Relaxed structures from a DFT study of these cases:
- HfCl4 adsorbed on a full inhibitor layer of butanethiol (bound by BuSH + OH* → C4H9S* + H2O; 3.8 per nm²) on a disordered RuO2 layer on Ru(0001), with 3.8 OH per nm² (a model of ruthenium's native oxide)
- the reaction [C4H9S]* + HfCl4 → Cl* + [C4H9S]HfCl3 at a full inhibitor layer of butanethiol (bound by BuSH + OH* → C4H9S* + H2O; 3.8 per nm²) on a disordered RuO2 layer on Ru(0001), with 3.8 OH per nm² (a model of ruthenium's native oxide)
- HfCl4 adsorbed on a full inhibitor layer of butanethiol (bound by BuSH + OH* → C4H9S* + H2O; 3.8 per nm²), less one molecule per cell, on a disordered RuO2 layer on Ru(0001), with 3.8 OH per nm² (a model of ruthenium's native oxide)
- the reaction [C4H9S]* + HfCl4 → Cl* + [C4H9S]HfCl3 at a full inhibitor layer of butanethiol (bound by BuSH + OH* → C4H9S* + H2O; 3.8 per nm²), less one molecule per cell, on a disordered RuO2 layer on Ru(0001), with 3.8 OH per nm² (a model of ruthenium's native oxide)
- the reaction O-H* + HfCl4 → O-HfCl3* + HCl at a full inhibitor layer of butanethiol (bound by BuSH + OH* → C4H9S* + H2O; 3.8 per nm²), less one molecule per cell, on a disordered RuO2 layer on Ru(0001), with 3.8 OH per nm² (a model of ruthenium's native oxide)

They can include metastable forms and reference structures, such as a clean host or a free molecule. Learned potentials proposed many of the starting structures, and made any amorphous part.

A slab (C24Cl4H54HfO29Ru91S6, net moment 1.7 μB), relaxed in r2SCAN+rVV10 with the first 25 atoms held:
209
Lattice="13.485 0 0 -6.7425 11.6784 0 0 0 30" pbc="T T F"
Ru 1.348 0.779 6
Ru 4.045 0.779 6
Ru 6.742 0.779 6
Ru 9.439 0.779 6
Ru 12.136 0.779 6
Ru 0 3.114 6
Ru 2.697 3.114 6
Ru 5.394 3.114 6
Ru 8.091 3.114 6
Ru 10.788 3.114 6
Ru -1.349 5.45 6
Ru 1.348 5.45 6
Ru 4.045 5.45 6
Ru 6.742 5.45 6
Ru 9.439 5.45 6
Ru -2.697 7.786 6
Ru 0 7.786 6
Ru 2.697 7.786 6
Ru 5.394 7.786 6
Ru 8.091 7.786 6
Ru -4.046 10.121 6
Ru -1.349 10.121 6
Ru 1.348 10.121 6
Ru 4.045 10.121 6
Ru 6.742 10.121 6
Ru 5.392 1.557 8.038
Ru 1.343 3.898 8.027
Ru 6.743 3.866 8.035
Ru 9.42 3.869 8.023
Ru -2.673 6.231 8.005
Ru -0.016 6.244 8.025
Ru 2.725 6.24 8.049
Ru 5.39 6.233 8.046
Ru 8.084 6.254 8.017
Ru -4.048 8.55 8.039
Ru -1.348 8.571 8.044
Ru 1.355 8.574 8.042
Ru 6.741 8.564 8.03
Ru -5.373 10.918 8.042
Ru -2.705 10.896 8.04
Ru 0 1.545 8.058
Ru 8.09 1.537 8.088
Ru 10.778 1.525 8.093
Ru 2.686 1.565 8.076
Ru -1.361 3.893 8.051
Ru 4.047 3.899 8.058
Ru 4.074 8.593 8.086
Ru -0.001 10.901 8.084
Ru 2.712 10.886 8.088
Ru 5.392 10.913 8.069
Ru 6.777 5.397 10.033
Ru 9.439 5.435 9.978
Ru 1.342 5.527 10.027
Ru 8.119 3.031 10.143
Ru 5.375 3.089 10.11
Ru 10.74 3.087 10.071
Ru -0.028 3.176 10.065
Ru 2.61 3.161 10.145
Ru 4.088 5.473 10.148
Ru -2.701 7.726 10.078
Ru -0.013 7.797 10.107
Ru 2.755 7.797 10.114
Ru 8.154 7.776 10.139
Ru -3.985 10.058 10.102
Ru -1.322 10.132 10.145
Ru 6.831 10.233 10.064
Ru 1.31 0.835 10.156
Ru 6.668 0.759 10.161
Ru 9.411 0.847 10.249
Ru 12.177 0.835 10.198
Ru 4.047 0.865 10.151
Ru -1.299 5.46 10.159
Ru 5.402 7.692 10.185
Ru 1.241 10.018 10.183
Ru 4.241 10.068 10.296
O 2.585 10.759 11.406
O -0.661 4.273 11.709
O 8.856 2.11 11.887
O 6.84 5.061 11.948
O 9.515 5.102 11.853
O -2.789 9.802 11.853
O 1.209 6.019 12.009
O 6.51 0.561 12.12
O 4.029 1.333 12.056
O 2.22 3.41 12.088
O 2.912 7.987 12.071
O 1.289 0.97 12.194
O 12.006 1.14 12.169
O 5.554 7.446 12.16
O 8.384 7.589 12.193
Ru 6.794 8.924 12.228
O 5.058 9.955 12.208
Ru 4.108 3.283 12.339
O 4.114 5.312 12.333
Ru 6.471 11.356 12.44
Ru -3.927 11.503 12.351
Ru -0.284 7.423 12.62
Ru -3.052 7.926 12.628
Ru -2.165 5.439 12.673
Ru 1.651 9.347 12.763
Ru -0.97 10.387 12.793
Ru 7.087 2.281 12.893
O -5.406 10.225 12.874
Ru 0.864 4.471 13.133
Ru 8.208 5.749 13.136
O 10.913 3.597 13.199
Ru 5.782 5.967 13.364
Ru 2.639 6.427 13.35
O 5.514 3.168 13.525
O -1.463 8.582 13.555
O 8.109 3.901 13.79
O -0.56 5.779 13.756
O -3.437 6.395 13.813
O 1.197 7.784 13.838
O 0.042 3.019 13.924
Ru 11.902 2.087 14.025
Ru 9.502 2.541 14.04
O 0.507 10.44 14.015
O 10.42 0.904 14.335
S -2.626 11.278 14.281
H -3.821 9.192 14.517
Cl 3.186 9.955 14.55
O 7.219 6.502 14.553
S 4.405 7.19 14.742
S -0.123 0.369 14.757
S 2.301 4.693 14.903
S 7.56 1.512 15.009
C -3.262 9.84 15.208
H -2.094 5.145 15.361
H -2.389 9.294 15.563
H 4.847 3.227 15.863
H 7.177 3.654 15.945
Hf 1.179 10.54 15.934
H -5.068 10.716 15.898
S 10.797 2.883 15.976
H 8.921 5.113 15.996
H 0.468 5.804 16.004
H 5.058 1.522 16.117
H 0.45 4.034 16.11
H 4.809 11.134 16.066
C 1.071 4.929 16.248
H 6.282 10.146 16.16
C 5.89 11.169 16.172
C 6.886 2.653 16.267
C -2.479 4.663 16.256
C -4.179 10.263 16.336
C 4.348 6.553 16.444
C 5.379 2.499 16.477
H 4.756 5.538 16.463
H 8.592 8.245 16.597
C 9.707 5.289 16.736
H 3.292 6.511 16.694
H -3.629 6.372 16.757
Cl 1.253 8.387 16.923
H -3.691 11.036 16.934
H -1.709 4.724 17.031
Cl -0.842 10.972 17.123
H 7.448 2.384 17.166
H 6.124 7.523 17.202
C -4.55 9.077 17.226
H 4.647 8.482 17.335
C 13.051 0.251 17.428
H 0.649 0.422 17.418
H 12.58 1.24 17.405
H 2.876 2.276 17.415
C 5.054 7.469 17.431
Cl 9.294 0.07 17.468
H -2.526 8.323 17.575
H 2.55 4.38 17.733
C 1.631 4.969 17.664
H 7.144 5.1 17.774
H 8.077 9.362 17.843
C 4.96 2.633 17.943
H 1.89 5.995 17.93
H 9.211 3.704 18.114
C 9.26 4.799 18.108
C -3.409 8.634 18.138
H 3.691 0.906 18.162
C 3.597 1.993 18.188
H 4.948 3.69 18.235
H 0.372 3.407 18.451
C 7.91 5.376 18.503
H 7.943 6.467 18.533
H 5.702 2.146 18.584
H -0.305 5.024 18.603
C 0.624 4.448 18.686
H 6.417 10.241 18.749
H 4.848 11.017 18.716
C 5.923 11.215 18.716
H -3.709 7.798 18.772
H -3.099 9.454 18.789
H 10.018 5.07 18.853
H 5.211 5.931 18.928
C 4.83 6.955 18.853
H 3.752 6.893 19.036
H 3.181 2.268 19.159
H 7.586 5.022 19.484
H 6.542 7.947 19.752
C 13.047 0.353 19.943
C 5.47 7.821 19.928
H 0.635 0.567 19.953
H 12.518 1.309 19.952
H 5.016 8.812 19.952
C 1.152 4.555 20.11
H 2.085 3.999 20.224
H 1.354 5.597 20.37
H 0.436 4.162 20.833
H 5.347 7.373 20.916
H 6.06 11.505 20.867

A slab (C24Cl4H54HfO29Ru91S6, net moment 3 μB), relaxed in r2SCAN+rVV10 with the first 25 atoms held:
209
Lattice="13.485 0 0 -6.7425 11.6784 0 0 0 30" pbc="T T F"
Ru 1.348 0.779 6
Ru 4.045 0.779 6
Ru 6.742 0.779 6
Ru 9.439 0.779 6
Ru 12.136 0.779 6
Ru 0 3.114 6
Ru 2.697 3.114 6
Ru 5.394 3.114 6
Ru 8.091 3.114 6
Ru 10.788 3.114 6
Ru -1.349 5.45 6
Ru 1.348 5.45 6
Ru 4.045 5.45 6
Ru 6.742 5.45 6
Ru 9.439 5.45 6
Ru -2.697 7.786 6
Ru 0 7.786 6
Ru 2.697 7.786 6
Ru 5.394 7.786 6
Ru 8.091 7.786 6
Ru -4.046 10.121 6
Ru -1.349 10.121 6
Ru 1.348 10.121 6
Ru 4.045 10.121 6
Ru 6.742 10.121 6
Ru 5.387 1.559 8.046
Ru 1.343 3.896 8.025
Ru 6.741 3.86 8.026
Ru 9.419 3.862 8.026
Ru -2.67 6.232 7.999
Ru -0.014 6.245 8.024
Ru 2.724 6.243 8.045
Ru 5.387 6.24 8.038
Ru 8.089 6.257 8.007
Ru -4.047 8.552 8.04
Ru -1.348 8.568 8.045
Ru 1.357 8.574 8.047
Ru 6.738 8.562 8.032
Ru -5.372 10.916 8.042
Ru -2.706 10.899 8.038
Ru -0.001 1.544 8.057
Ru 8.091 1.537 8.09
Ru 10.773 1.525 8.098
Ru 2.684 1.563 8.074
Ru -1.364 3.891 8.052
Ru 4.051 3.901 8.06
Ru 4.076 8.591 8.094
Ru 0.001 10.899 8.084
Ru 2.712 10.885 8.09
Ru 5.391 10.908 8.074
Ru 6.782 5.401 10
Ru 9.446 5.438 9.965
Ru 1.344 5.522 10.023
Ru 5.392 3.086 10.128
Ru 10.742 3.083 10.083
Ru -0.029 3.169 10.066
Ru 2.624 3.171 10.131
Ru 4.082 5.473 10.133
Ru -2.704 7.722 10.077
Ru -0.017 7.795 10.113
Ru 2.758 7.789 10.124
Ru 8.157 7.778 10.134
Ru -3.974 10.058 10.105
Ru -1.325 10.131 10.136
Ru 6.834 10.221 10.069
Ru 1.306 0.827 10.152
Ru 6.659 0.755 10.156
Ru 12.171 0.828 10.19
Ru 4.036 0.862 10.152
Ru 8.1 3.013 10.168
Ru -1.302 5.461 10.151
Ru 5.405 7.686 10.206
Ru 1.241 10.014 10.192
Ru 9.403 0.835 10.258
Ru 4.238 10.058 10.306
O 2.589 10.742 11.419
O -0.674 4.28 11.701
O 9.531 5.131 11.836
O 8.758 2.07 11.918
O 6.887 5.048 11.893
O -2.825 9.795 11.868
O 1.201 6.001 12.002
O 6.449 0.613 12.1
O 3.997 1.327 12.065
O 2.248 3.355 12.055
O 2.912 7.936 12.101
O 1.267 0.945 12.192
O 11.979 1.098 12.162
O 5.59 7.411 12.188
O 8.393 7.592 12.192
Ru 6.79 8.912 12.234
O 5.048 9.929 12.224
O 4.082 5.276 12.274
Ru 4.148 3.232 12.398
Ru -3.941 11.493 12.367
Ru 6.461 11.334 12.457
Ru -0.29 7.404 12.633
Ru -3.045 7.919 12.634
Ru -2.161 5.431 12.672
Ru 6.958 2.413 12.826
Ru 1.658 9.311 12.779
Ru -0.988 10.409 12.779
O -5.413 10.206 12.9
O 10.906 3.52 13.055
Ru 0.854 4.425 13.093
Ru 8.211 5.754 13.118
Ru 5.757 5.831 13.319
Ru 2.633 6.367 13.344
O 5.55 3.585 13.59
O -1.459 8.594 13.552
O 8.143 3.901 13.698
O -0.549 5.739 13.754
O -3.439 6.383 13.812
O 1.189 7.748 13.842
O 0.035 2.962 13.897
Ru 11.873 2.056 13.991
Ru 9.488 2.512 13.961
O 0.522 10.5 13.95
O 10.388 0.878 14.325
S -2.606 11.331 14.275
O 7.182 6.422 14.523
H -3.767 9.248 14.645
S 2.497 4.404 14.675
S 4.416 7.058 14.743
Cl 3.102 9.85 14.657
S -0.141 0.346 14.773
S 7.481 1.593 14.951
H -2.035 5.128 15.298
C -3.194 9.932 15.286
H -2.301 9.411 15.63
S 10.748 2.902 15.922
H 7.42 3.761 15.878
Hf 1.045 10.685 15.903
H 4.799 10.934 15.94
H 0.945 3.326 16.021
H 8.991 5.275 15.993
H 6.322 10.025 16.024
H -4.985 10.818 16.017
C 5.87 11.021 16.099
C -2.437 4.671 16.197
H 5.06 1.992 16.344
C 7.078 2.8 16.26
H 5.143 3.736 16.291
C 1.679 4.103 16.274
H 0.243 5.694 16.355
C 4.515 6.412 16.443
C -4.066 10.404 16.433
H 3.884 5.529 16.542
H 5.558 6.105 16.556
C 5.619 2.851 16.72
C 9.814 5.404 16.702
H -3.434 6.473 16.683
H -4.796 8.416 16.824
Cl 0.639 8.526 16.754
H 2.455 3.641 16.887
H -1.651 4.683 16.956
C 1.04 5.278 16.977
H -3.564 11.212 16.972
H 7.736 2.488 17.076
H 1.768 6.082 17.103
H 3.186 7.932 17.198
Cl -0.882 11.354 17.152
Cl 9.298 0.025 17.443
C 12.919 0.006 17.438
H 4.888 8.279 17.436
C -4.375 9.255 17.394
H 0.501 0.243 17.51
H 12.38 0.959 17.485
C 4.144 7.476 17.463
H -2.341 8.466 17.574
H 7.285 5.478 17.809
C 9.372 5 18.103
H -5.161 9.583 18.08
C 5.558 2.872 18.248
H 9.228 3.915 18.151
H -0.172 4.003 18.231
C -3.166 8.801 18.207
C 0.512 4.854 18.347
H 3.566 2.03 18.401
C 8.087 5.706 18.515
H -1.011 6.396 18.505
H 8.212 6.791 18.518
H 4.704 10.565 18.529
H 6.101 1.997 18.618
H 6.095 3.75 18.621
H 3.622 3.792 18.567
H 6.309 9.864 18.58
C 5.764 10.813 18.62
C 4.146 2.865 18.807
H 10.173 5.231 18.816
H -2.782 9.62 18.817
H 3.285 6.103 18.872
C 4.051 6.888 18.869
H -3.424 7.977 18.875
H 1.345 4.474 18.95
C -0.18 5.99 19.088
H 4.995 6.394 19.128
H 0.511 6.815 19.269
H 7.758 5.402 19.51
H 2.788 8.471 19.637
H 4.151 2.77 19.895
C 3.701 7.939 19.914
H 12.189 0.752 20.021
H 4.498 8.679 20.007
C 6.022 11.505 19.951
H 0.337 0.08 20.065
H -0.572 5.656 20.051
H 5.737 10.872 20.793
H 3.547 7.488 20.896

A slab (C24Cl4H54HfO29Ru91S6, net moment 2.2 μB), relaxed in r2SCAN+rVV10 with the first 25 atoms held:
209
Lattice="13.485 0 0 -6.7425 11.6784 0 0 0 30" pbc="T T F"
Ru 1.348 0.779 6
Ru 4.045 0.779 6
Ru 6.742 0.779 6
Ru 9.439 0.779 6
Ru 12.136 0.779 6
Ru 0 3.114 6
Ru 2.697 3.114 6
Ru 5.394 3.114 6
Ru 8.091 3.114 6
Ru 10.788 3.114 6
Ru -1.349 5.45 6
Ru 1.348 5.45 6
Ru 4.045 5.45 6
Ru 6.742 5.45 6
Ru 9.439 5.45 6
Ru -2.697 7.786 6
Ru 0 7.786 6
Ru 2.697 7.786 6
Ru 5.394 7.786 6
Ru 8.091 7.786 6
Ru -4.046 10.121 6
Ru -1.349 10.121 6
Ru 1.348 10.121 6
Ru 4.045 10.121 6
Ru 6.742 10.121 6
Ru 5.391 1.557 8.048
Ru 1.346 3.899 8.032
Ru 6.739 3.863 8.024
Ru 9.42 3.869 8.02
Ru -2.668 6.231 7.999
Ru -0.013 6.244 8.033
Ru 5.386 6.239 8.038
Ru 8.088 6.257 8.008
Ru -4.046 8.552 8.035
Ru -1.34 8.571 8.05
Ru 1.352 8.57 8.044
Ru 6.74 8.561 8.03
Ru -5.372 10.919 8.041
Ru -2.704 10.895 8.042
Ru 0.001 1.545 8.056
Ru 8.09 1.531 8.085
Ru 10.771 1.525 8.095
Ru 2.685 1.567 8.078
Ru -1.359 3.894 8.052
Ru 4.045 3.901 8.064
Ru 2.721 6.242 8.051
Ru 4.072 8.588 8.09
Ru -0.009 10.903 8.083
Ru 2.712 10.889 8.086
Ru 5.387 10.909 8.066
Ru 6.782 5.398 10.001
Ru 9.45 5.438 9.964
Ru 1.344 5.518 10.043
Ru 8.103 3.023 10.134
Ru 5.395 3.09 10.117
Ru 10.736 3.088 10.072
Ru -0.026 3.169 10.068
Ru 4.084 5.469 10.137
Ru -2.697 7.726 10.065
Ru -0.014 7.792 10.134
Ru 2.76 7.784 10.134
Ru 8.165 7.777 10.132
Ru -3.995 10.064 10.1
Ru 6.83 10.232 10.056
Ru 1.308 0.831 10.155
Ru 6.662 0.753 10.176
Ru 12.17 0.829 10.183
Ru 4.042 0.868 10.156
Ru 2.619 3.172 10.154
Ru -1.302 5.456 10.168
Ru 5.407 7.686 10.203
Ru 1.236 10.023 10.162
Ru -1.329 10.12 10.163
Ru 9.398 0.844 10.261
Ru 4.237 10.058 10.289
O 2.578 10.723 11.406
O -0.669 4.249 11.706
O 9.549 5.106 11.834
O -2.761 9.807 11.842
O 8.756 2.1 11.906
O 6.903 5.027 11.895
O 1.202 5.974 12.046
O 6.464 0.609 12.13
O 4.027 1.332 12.07
O 2.273 3.349 12.108
O 2.93 7.889 12.082
O 1.286 0.953 12.196
O 11.984 1.099 12.152
O 5.599 7.424 12.187
O 8.416 7.597 12.187
Ru 6.807 8.916 12.212
O 5.071 9.937 12.184
O 4.08 5.274 12.295
Ru -3.915 11.502 12.344
Ru 4.177 3.235 12.399
Ru 6.479 11.345 12.439
Ru -3.014 7.91 12.609
Ru -2.154 5.397 12.686
Ru -0.276 7.37 12.666
Ru 1.66 9.304 12.691
Ru 6.962 2.46 12.845
Ru -0.96 10.412 12.835
O -5.392 10.216 12.854
Ru 0.855 4.4 13.149
Ru 8.229 5.751 13.112
O 10.895 3.527 13.154
Ru 5.776 5.852 13.31
Ru 2.656 6.322 13.38
O -1.462 8.588 13.542
O 5.541 3.616 13.627
O 8.144 3.906 13.726
O -0.556 5.717 13.787
O -3.424 6.388 13.803
O 0.014 2.932 13.898
Ru 11.856 2.016 14.002
Ru 9.456 2.465 13.979
O 1.208 7.801 13.978
O 0.542 10.371 14.007
O 10.367 0.825 14.297
S -2.652 11.297 14.316
Cl 3.266 9.751 14.373
O 7.21 6.459 14.495
H -4.419 9.738 14.732
S -0.161 0.284 14.785
S 7.425 1.513 14.874
S 2.321 4.557 14.868
S 4.453 6.918 14.86
H -2.833 9.066 15.2
C -3.476 9.945 15.242
H -2.337 5.063 15.286
Hf 1.176 9.282 15.699
H 7.122 3.707 15.752
H 4.655 10.97 15.805
S 10.723 2.783 15.945
H 0.389 5.487 15.929
H 6.08 9.918 15.904
H 4.849 2.504 15.973
H 5.244 4.977 16.005
C 5.72 10.947 16.019
C 6.989 2.713 16.185
C -2.446 4.544 16.233
C 1.292 5 16.302
C 4.734 5.878 16.339
H 8.99 5.115 16.587
Cl -0.822 8.345 16.581
H 0.263 3.133 16.666
H -1.483 4.573 16.746
H 3.765 5.591 16.739
C -3.72 10.353 16.683
H -4.28 11.293 16.713
C 5.597 2.53 16.774
H 1.846 5.745 16.874
H 7.757 2.562 16.951
H 7.993 9.168 17.015
H 5.485 0.408 17.141
C 9.961 5.18 17.094
Cl 1.474 11.168 17.109
C 1.005 3.774 17.156
H -3.283 6.248 17.153
H 6.584 6.617 17.186
Cl 2.537 8.034 17.239
H -2.761 10.527 17.178
H 1.912 3.166 17.251
H -3.991 8.307 17.283
H 5.389 3.436 17.353
C 5.511 6.639 17.408
H 5.204 7.687 17.391
C -4.486 9.271 17.439
C 5.981 11.494 17.414
H 12.26 0.805 17.489
H -6.431 11.636 17.583
C 5.422 1.342 17.707
H 3.257 1.448 17.763
H 4.367 10.316 18.214
H 6.251 1.314 18.421
C 4.1 1.425 18.458
H 9.637 3.533 18.451
C 9.879 4.6 18.501
H -0.241 4.957 18.468
H 5.96 9.629 18.471
C 5.399 10.569 18.479
C 0.541 4.193 18.551
C 5.218 6.071 18.798
H -0.855 2.578 18.912
H 5.654 5.07 18.897
H 7.859 5.248 18.899
H 4.134 5.941 18.898
C -4.563 9.577 18.928
H -2.617 4.665 18.97
H 3.957 0.571 19.122
H 4.055 2.335 19.064
H 1.375 4.684 19.063
H -5.003 10.561 19.105
H 0.791 2.229 19.433
C 0.035 3.016 19.37
C 8.849 5.323 19.352
H 9.093 6.385 19.438
H -3.565 9.577 19.372
H 8.315 8.844 19.462
H 6.774 7.191 19.818
H 11.565 0.409 19.912
C 5.71 6.973 19.92
H 5.171 7.922 19.906
C 5.436 11.184 19.871
H 6.454 11.462 20.157
H -0.226 3.314 20.387
H 8.787 4.91 20.36
H 5.056 10.49 20.622
H 5.558 6.513 20.899

A slab (C24H54O29Ru91S6, net moment 2.9 μB), relaxed in r2SCAN+rVV10 with the first 25 atoms held:
204
Lattice="13.485 0 0 -6.7425 11.6784 0 0 0 30" pbc="T T F"
Ru 1.348 0.779 6
Ru 4.045 0.779 6
Ru 6.742 0.779 6
Ru 9.439 0.779 6
Ru 12.136 0.779 6
Ru 0 3.114 6
Ru 2.697 3.114 6
Ru 5.394 3.114 6
Ru 8.091 3.114 6
Ru 10.788 3.114 6
Ru -1.349 5.45 6
Ru 1.348 5.45 6
Ru 4.045 5.45 6
Ru 6.742 5.45 6
Ru 9.439 5.45 6
Ru -2.697 7.786 6
Ru 0 7.786 6
Ru 2.697 7.786 6
Ru 5.394 7.786 6
Ru 8.091 7.786 6
Ru -4.046 10.121 6
Ru -1.349 10.121 6
Ru 1.348 10.121 6
Ru 4.045 10.121 6
Ru 6.742 10.121 6
Ru 5.389 1.558 8.037
Ru 1.343 3.901 8.028
Ru 6.739 3.87 8.036
Ru 9.423 3.869 8.023
Ru -2.673 6.231 8.006
Ru -0.014 6.246 8.032
Ru 5.391 6.232 8.046
Ru 8.084 6.252 8.019
Ru -4.046 8.553 8.039
Ru -1.341 8.572 8.048
Ru 1.355 8.568 8.038
Ru 6.744 8.562 8.023
Ru -5.372 10.919 8.044
Ru -2.706 10.891 8.044
Ru 0.006 1.54 8.06
Ru 8.09 1.535 8.085
Ru 10.775 1.529 8.09
Ru 2.682 1.561 8.074
Ru -1.362 3.892 8.052
Ru 4.044 3.9 8.058
Ru 2.724 6.24 8.054
Ru 4.07 8.592 8.085
Ru -0.01 10.899 8.076
Ru 2.711 10.887 8.101
Ru 5.387 10.91 8.063
Ru 6.773 5.404 10.041
Ru 9.437 5.436 9.978
Ru 1.342 5.52 10.039
Ru 6.826 10.209 10.045
Ru 6.664 0.762 10.149
Ru 4.044 0.871 10.149
Ru 8.11 3.042 10.124
Ru 5.376 3.092 10.11
Ru 10.739 3.089 10.079
Ru -0.023 3.173 10.063
Ru 2.603 3.16 10.134
Ru 4.088 5.474 10.147
Ru -2.695 7.731 10.073
Ru -0.015 7.79 10.12
Ru 2.764 7.793 10.121
Ru 8.159 7.782 10.137
Ru -3.986 10.056 10.114
Ru 1.313 0.826 10.184
Ru 12.17 0.834 10.173
Ru -1.299 5.454 10.166
Ru 5.412 7.709 10.171
Ru 1.24 10.021 10.153
Ru -1.32 10.115 10.171
Ru 9.404 0.853 10.251
Ru 4.242 10.07 10.29
O 2.576 10.725 11.412
O -0.665 4.248 11.706
O 8.759 2.131 11.882
O 9.486 5.135 11.856
O -2.759 9.832 11.852
O 4.038 1.357 12.05
O 6.808 5.121 11.969
O 1.221 5.954 12.038
O 6.493 0.607 12.117
O 12.068 1.152 12.122
O 2.241 3.394 12.089
O 5.546 7.507 12.146
O 2.952 7.933 12.098
O 1.333 0.986 12.232
O 8.423 7.627 12.192
Ru 6.824 8.952 12.229
O 5.087 10.001 12.213
Ru 4.129 3.297 12.348
O 4.128 5.318 12.33
Ru 6.537 11.382 12.422
Ru -3.873 11.518 12.374
Ru -0.254 7.365 12.645
Ru -2.994 7.942 12.625
Ru -2.183 5.407 12.67
Ru 1.654 9.302 12.671
Ru -0.845 10.463 12.832
Ru 7.004 2.357 12.899
O -5.363 10.239 12.898
O 10.856 3.507 13.058
Ru 8.199 5.803 13.139
Ru 0.829 4.393 13.161
Ru 5.763 6.063 13.365
Ru 2.661 6.381 13.364
O -1.404 8.604 13.531
O 5.451 3.222 13.624
O 8.082 3.951 13.782
O -0.581 5.721 13.771
O -3.42 6.409 13.804
O 0.688 10.412 13.83
Ru 9.393 2.5 13.945
O -0.053 2.952 13.949
O 1.236 7.757 13.853
O 10.256 0.815 14.003
Ru 11.806 2.004 13.968
S -2.523 11.354 14.315
O 7.215 6.587 14.548
H -3.732 9.287 14.581
H 4.426 10.281 14.587
S 13.016 0.112 14.788
S 2.32 4.626 14.862
S 4.361 7.182 14.861
S 7.482 1.484 14.98
H -2.156 5.024 15.24
C -3.188 9.947 15.269
C 5.058 10.586 15.423
H 7.042 3.711 15.705
H -2.336 9.387 15.662
H 5.647 9.719 15.739
S 10.673 2.802 15.903
H -4.828 11.161 15.947
H 4.846 2.472 16.002
H 8.881 5.083 16.028
H 0.485 5.686 15.979
H 10.378 0.304 16.147
C 6.973 2.743 16.203
C -2.52 4.578 16.16
H 4.286 5.174 16.207
H 8.002 8.763 16.178
C 1.339 5.098 16.324
H 5.783 6.093 16.379
C 4.693 6.175 16.362
H 2.785 9.569 16.354
C -4.128 10.428 16.359
H 0.197 3.284 16.479
H -3.578 6.365 16.604
C 4.221 11.161 16.554
C 9.729 5.288 16.688
C 5.595 2.514 16.799
H -1.708 4.614 16.891
H 1.974 5.736 16.94
H 7.744 2.697 16.98
C -4.918 9.273 16.968
H 5.529 0.381 17.106
C 0.929 3.839 17.075
H -3.553 10.936 17.137
H 1.797 3.175 17.176
C 3.249 10.153 17.157
H 1.55 11.475 17.324
H 4.862 11.582 17.338
H 5.366 3.408 17.393
H -4.223 8.527 17.371
H 3.19 7.222 17.513
C 5.474 1.296 17.706
C 4.187 6.794 17.656
H 6.942 10.512 17.685
H 3.312 1.391 17.839
H 3.795 9.447 17.785
H 7.24 5.106 17.935
H 4.834 7.632 17.931
C 2.166 10.847 17.973
C 9.381 4.927 18.127
C 7.629 9.753 18.067
H 9.357 3.837 18.24
H 6.328 1.266 18.393
H -0.366 4.945 18.408
H 8.031 6.6 18.422
C 4.177 1.333 18.504
H -1.093 2.546 18.506
C 0.375 4.139 18.466
H 3.52 4.933 18.505
H 7.032 8.934 18.476
H 1.507 10.127 18.464
C 8.043 5.515 18.552
H 2.6 11.488 18.745
H 10.179 5.281 18.792
C 4.15 5.782 18.797
H -5.297 10.203 18.892
H 5.152 5.374 18.958
H 4.057 0.449 19.134
C -0.249 2.905 19.103
H 1.182 4.526 19.099
H 0.477 2.091 19.164
H 4.151 2.212 19.155
H 7.813 5.295 19.596
H 2.618 6.793 19.949
H -0.612 3.11 20.111
C 3.626 6.396 20.088
H 4.264 7.222 20.413
H 3.59 5.664 20.897
